| Crystal | Space group | Theory | Calculated bandgap [eV] |
|---|---|---|---|
| SScTe2 | Cmcm, #63 | r2SCAN+D4 | 0.00 |
| Cd2HgMgS4 | I-42m, #121 | HSE06+D3 | 2.29 |